PtIrCu2 [R3m] by DFT-PBEsol -> formation energy 0.04 eV per atom
hexagonal zinc(II) selenide by DFT (LDA) -> calculated band gap 0.92 eV; vs experiment: band gap = 2.8 eV (wurtzite)